Computed values

compound; symmetry; case; method; remark; result
gallium nitride; -; complex formed by In on the Ga site and a Ga-site vacancy, net spin 3 μB at charge 0 and 2 μB at charge -1; r²SCAN; "the spin is unsure; this method missed its lab check"; "transition level above valence band (0/-1) 0.90 eV; transition level below conduction band (0/-1) 1.46 eV"
bixbyite In2O3; Ia-3; Mo on In's site next to a vacancy of In, on the In site with 6 O neighbours at a mean 2.18 Å and the In site with 6 O neighbours at a mean 2.19 Å, net spin 1 μB at charge +1 and 0 μB at charge 0; r²SCAN; "one charge is never the lowest (negative U); this method missed its lab check"; "transition level above valence band (+1/0) 0.39 eV; transition level below conduction band (+1/0) 1.28 eV"